Computed values

Ti-doped polar orthorhombic ZrO2 (Pca2₁) with Ti on 6.25% of cation sites, (111) film, biaxial strain ε = -1%, one Zr30Ti2O64 quasirandom cell, lowest-lying unconstrained +P to −P path found, 32 f.u.; r2SCAN+rVV10; volume per cation site (TS): 33.67 Å^3; calculated bandgap energy (at the transition state): 3.70 eV
tetragonal (P42/nmc) Hf0.5Zr0.5O2 with Ge on 6.25% of the cation sites, clamped to the polar phase's (111) plane at -2% biaxial strain, in its own lowest orientation, one quasi-random Hf15Zr15Ge2O64 cell; r2SCAN+rVV10 (remark: the tetragonal cell is distorted, and is tetragonal only on average); cell volume per cation: 33.21 Å^3; σ_∥ (mean in-plane stress, tensile positive): -2.0 GPa
wurtzite AlN with Zn on 37.5% of the cation sites and Mo on 12.5% of the cation sites, stress-free, one quasi-random Al24Zn18Mo6N48 cell; r2SCAN+rVV10 (remark: only r2SCAN+rVV10 found the lowest electronic state; an electronic state is unsure); cell volume per cation: 22.64 Å^3; lattice parameter ratio c/a: 1.593; mean internal coordinate u: 0.3864
wurtzite Al0.75Sc0.25N with In on 8.33% of the cation sites, stress-free, one quasi-random Al32Sc12In4N48 cell; r2SCAN+rVV10; cell volume per cation: 23.22 Å^3; lattice parameter ratio c/a: 1.562; mean internal coordinate u: 0.3890
Ti-doped polar orthorhombic HfO2 (Pca2₁) with Ti on 6.25% of cation sites, (001)-oriented film at -1% biaxial strain, single Hf30Ti2O64 special quasirandom structure; r2SCAN+rVV10; cell volume per cation: 32.37 Å^3; avg. polar displacement of anions vs. ideal fluorite lattice sites: 0.294 angstrom; σ_∥ (mean in-plane stress, tensile positive): -5.0 GPa
polar o-Hf0.5Zr0.5O2 with 12.5% of the cations replaced by Er and 3.12% of the O sites left vacant as compensation, fully relaxed Hf14Zr14Er4O62 supercell, one special quasi-random structure; r2SCAN+rVV10; cell volume per cation: 34.13 Å^3; avg. polar displacement of anions vs. ideal fluorite lattice sites: 0.236 angstrom
GaN (wurtzite), Zn content 6.25% and Mo content 2.08% of cation sites, 0 GPa, one Ga44Zn3MoN48 quasirandom supercell, spatially uniform +P to −P switching through P6_3/mmc; r2SCAN+rVV10; volume per cation site (TS): 22.35 Å^3; c/a ratio at the transition state: 1.427; calculated bandgap energy (at the transition state): 1.25 eV
layered hexagonal Al0.75Sc0.25N (layers constrained to be planar) doped with 12.5% Zn on the cation sublattice and charge-compensated by 4.17% vacancies on the N sublattice, fully relaxed Al30Sc12Zn6N46 supercell, one special quasi-random structure; r2SCAN+rVV10; cell volume per cation: 21.72 Å^3; lattice parameter ratio c/a: 1.254
Ge-doped tetragonal ZrO2 (P42/nmc) with 9.38% of the cation sites substituted, fully relaxed Zr29Ge3O64 supercell, one special quasi-random structure; r2SCAN+rVV10; cell volume per cation: 33.36 Å^3
Sc-substituted GaN in the zinc blende structure, with a Sc cation site fraction of 58.3%, fully relaxed Sc28Ga20N48 supercell, one special quasi-random structure; r2SCAN+rVV10; cell volume per cation: 26.10 Å^3
Pca2₁ ZrO2 with Y on 6.25% and Ta on 6.25% of the cation sites, (001) film, biaxial strain ε = -2%, one Zr28Y2Ta2O64 quasirandom cell, lowest-lying unconstrained +P to −P path found, 32 f.u.; r2SCAN+rVV10; volume per cation site (TS): 33.15 Å^3; calculated bandgap energy (at the transition state): 4.18 eV
tetragonal (P42/nmc) Hf0.5Zr0.5O2 with Mg on 3.12% of the cation sites and compensating vacancies on 1.56% of the O sites, clamped to the polar phase's (111) plane at +2% biaxial strain, in its own lowest orientation, one quasi-random Zr16Hf15MgO63 cell; r2SCAN+rVV10 (remark: the tetragonal cell is distorted, and is tetragonal only on average); cell volume per cation: 33.74 Å^3; σ_∥ (mean in-plane stress, tensile positive): 2.3 GPa